DFT (r2SCAN) predicts that a neutral V$_\text{Ti}$ center in titanium nickel silicide (TiNi$_3$Si$_4$) (space group #6) (supercell size: 32 atoms) has an average outward movement of the atoms coordinating the defect site of -0.066 Å and a largest atomic shift in the host crystal of 0.318 Å.
hybrid DFT (HSE06) predicts that a neutral Se$_\text{S}$ center (site 2 of 2) in ordered CdS$_{0.6}$Se$_{0.4}$ (space group #5) (supercell size: 30 atoms) has an average outward movement of the atoms coordinating the defect site of 0.086 Å and a largest atomic shift in the host crystal of 0.087 Å.
DFT (r2SCAN) gives a neutral Ga-on-Cu antisite in Au4CuGa2 (space group Pbam) (28-atom cell) an average outward movement of the atoms coordinating the defect site of 0.051 Å and a largest atomic shift in the host crystal of 0.339 Å.
r²SCAN+D3(BJ) predicts that a neutral V$_\text{S}$ center (site 6 of 6) in hafnium zirconium platinum sulfide (HfZrPtS$_6$) (space group #156) (supercell size: 36 atoms) has an average outward movement of the atoms coordinating the defect site of 0.051 Å and a largest atomic shift in the host crystal of 0.051 Å.
DFT (r2SCAN) gives a neutral As$_\text{Sb}$ center in Ga$_6$AlAs$_5$Sb$_2$ (space group #119) (supercell size: 28 atoms) an average outward movement of the atoms coordinating the defect site of -0.136 Å and a largest atomic shift in the host crystal of 0.162 Å.
DFT (r2SCAN) gives a neutral V$_\text{Al}$ center (5-fold site) in intermetallic CaCu$_2$Al$_2$ (space group #129) (supercell size: 30 atoms) an average outward movement of the atoms coordinating the defect site of -0.234 Å and a largest atomic shift in the host crystal of 0.345 Å.
DFT (r2SCAN) predicts that a neutral V$_\text{Mg}$ center (next to 7 Ag and 7 Mg) in intermetallic Mg$_4$Ag$_3$ (space group #148) (supercell size: 28 atoms) has an average outward movement of the atoms coordinating the defect site of -0.211 Å and a largest atomic shift in the host crystal of 2.712 Å.
DFT (r2SCAN) predicts that a neutral Te vacancy in Sc5Ge2Te2 (space group Cmce) (36-atom cell) has an average outward movement of the atoms coordinating the defect site of -0.023 Å and a largest atomic shift in the host crystal of 0.075 Å.
DFT-PBEsol predicts that a neutral V$_\text{Se}$ center (next to 1 Be) in beryllium cadmium mercury selenide (BeCdHg$_6$Se$_8$) (space group #111) (supercell size: 32 atoms) (remark: doubtful: the result may have an error that comes from the set-up or the analysis) has an average outward movement of the atoms coordinating the defect site of 0.696 Å.
DFT (r2SCAN) predicts that a neutral V$_\text{S}$ center in lithium lutetium sulfide (LiLuS$_2$) (space group #166) (supercell size: 28 atoms) has an average outward movement of the atoms coordinating the defect site of 0.025 Å and a largest atomic shift in the host crystal of 0.092 Å.
DFT (r2SCAN) gives a neutral V$_\text{Rb}$ center in Rb$_2$PdSSe (space group #44) (supercell size: 35 atoms) an average outward movement of the atoms coordinating the defect site of -0.031 Å and a largest atomic shift in the host crystal of 0.365 Å.
DFT (r2SCAN) predicts that a neutral V$_\text{Rh}$ center in intermetallic RhPdCuAl (space group #216) (supercell size: 32 atoms) has an average outward movement of the atoms coordinating the defect site of -0.054 Å and a largest atomic shift in the host crystal of 0.097 Å.
DFT (r2SCAN) predicts that a neutral V$_\text{Ge}$ center (site 5 of 15) in ordered Sn$_{0.0625}$Ge$_{0.9375}$ (space group #160) (supercell size: 48 atoms) has an average outward movement of the atoms coordinating the defect site of -0.320 Å and a largest atomic shift in the host crystal of 0.374 Å.
DFT (r2SCAN) predicts that a neutral V$_\text{Ru}$ center (12-fold site) in hafnium ruthenium germanide (Hf$_4$Ru$_7$Ge$_6$) (space group #229) (supercell size: 34 atoms) has an average outward movement of the atoms coordinating the defect site of -0.030 Å and a largest atomic shift in the host crystal of 0.103 Å.
DFT-PBEsol gives a neutral Fe$_\text{P}$ center (site 2 of 2) in manganese iron phosphide (Mn$_3$FeP$_2$) (space group #26) (supercell size: 24 atoms) an average outward movement of the atoms coordinating the defect site of -0.020 Å and a largest atomic shift in the host crystal of 0.050 Å.
DFT (r2SCAN) gives a neutral Pt-on-Cu antisite in NbPt5Cu2 (space group C2/m) (32-atom cell) an average outward movement of the atoms coordinating the defect site of 0.025 Å and a largest atomic shift in the host crystal of 0.054 Å.
DFT (r2SCAN) predicts that a neutral Rh$_\text{Ti}$ center (next to 8 Ti) in intermetallic Ti$_5$Rh$_3$ (space group #229) (supercell size: 32 atoms) has an average outward movement of the atoms coordinating the defect site of -0.011 Å and a largest atomic shift in the host crystal of 0.028 Å.
DFT (r2SCAN) gives a neutral Sn vacancy (7-fold site) in Rh3Sn7 (space group Im-3m) (40-atom cell) an average outward movement of the atoms coordinating the defect site of -0.139 Å and a largest atomic shift in the host crystal of 0.445 Å.
DFT (r2SCAN) gives a neutral V$_\text{O}$ center (site 2 of 3) in strontium calcium iron oxide (Sr$_3$CaFe$_4$O$_{12}$) (space group #123) (supercell size: 40 atoms) an average outward movement of the atoms coordinating the defect site of 0.094 Å and a largest atomic shift in the host crystal of 0.144 Å.
DFT (r2SCAN) gives a neutral Te$_\text{S}$ center in Cd$_2$Zn$_2$STe$_3$ (space group #6) (supercell size: 32 atoms) an average outward movement of the atoms coordinating the defect site of 0.226 Å and a largest atomic shift in the host crystal of 0.244 Å.
r²SCAN+D3(BJ) predicts that a neutral V$_\text{Sb}$ center (site 1 of 4) in Sb$_8$Se$_3$ (space group #12) (supercell size: 44 atoms) has an average outward movement of the atoms coordinating the defect site of -0.066 Å and a largest atomic shift in the host crystal of 0.541 Å.
DFT (r2SCAN) predicts that a neutral W vacancy in WInO4 (space group Cmmm) (24-atom cell) has an average outward movement of the atoms coordinating the defect site of 0.174 Å and a largest atomic shift in the host crystal of 0.222 Å.
DFT (r2SCAN) gives a neutral V$_\text{Ge}$ center (site 5 of 5) in ordered Sn$_{0.1}$Ge$_{0.9}$ (space group #44) (supercell size: 30 atoms) an average outward movement of the atoms coordinating the defect site of -0.239 Å and a largest atomic shift in the host crystal of 0.337 Å.
DFT (r2SCAN) predicts that a neutral Cu$_\text{P}$ center in yttrium copper phosphide (YCuP) (space group #194) (supercell size: 24 atoms) has an average outward movement of the atoms coordinating the defect site of 0.064 Å and a largest atomic shift in the host crystal of 0.064 Å.
DFT (r2SCAN) predicts that a neutral V$_\text{La}$ center (site 2 of 3) in lanthanum lutetium oxide (La$_3$LuO$_6$) (space group #6) (supercell size: 30 atoms) has an average outward movement of the atoms coordinating the defect site of 0.227 Å and a largest atomic shift in the host crystal of 0.809 Å.
DFT (r2SCAN) gives a neutral Ba vacancy (site 2 of 3) in Ba7BiSb2O2 (space group I4/mmm) (24-atom cell) an average outward movement of the atoms coordinating the defect site of 0.263 Å and a largest atomic shift in the host crystal of 0.276 Å.
DFT (r2SCAN) gives a neutral V$_\text{Sb}$ center (site 5 of 6) in Ga$_2$Al$_2$AsSb$_3$ (space group #8) (supercell size: 48 atoms) an average outward movement of the atoms coordinating the defect site of -0.481 Å and a largest atomic shift in the host crystal of 0.634 Å.
r²SCAN+D3(BJ) gives a neutral V$_\text{Zr}$ center (site 1 of 2) in hafnium zirconium tantalum selenide (HfZr$_2$TaSe$_8$) (space group #10) (supercell size: 24 atoms) an average outward movement of the atoms coordinating the defect site of -0.010 Å and a largest atomic shift in the host crystal of 0.211 Å.
DFT (r2SCAN) gives a neutral Mg-on-Ir antisite in MgYIr4 (space group F-43m) (24-atom cell) an average outward movement of the atoms coordinating the defect site of 0.040 Å and a largest atomic shift in the host crystal of 0.095 Å.
DFT-PBEsol predicts that a neutral Mg-on-Mo antisite in Mg3MoO6 (space group R3) (70-atom cell) has an average outward movement of the atoms coordinating the defect site of 0.114 Å and a largest atomic shift in the host crystal of 0.170 Å.
DFT (r2SCAN) gives a neutral V$_\text{C}$ center (next to 4 Si) in MoSi$_2$C$_3$ (space group #186) (supercell size: 48 atoms) an average outward movement of the atoms coordinating the defect site of 0.210 Å and a largest atomic shift in the host crystal of 0.629 Å.
DFT (r2SCAN) predicts that a neutral V$_\text{Rh}$ center in nickel rhodium fluoride (NiRhF$_6$) (space group #148) (supercell size: 32 atoms) has an average outward movement of the atoms coordinating the defect site of 0.186 Å and a largest atomic shift in the host crystal of 0.244 Å.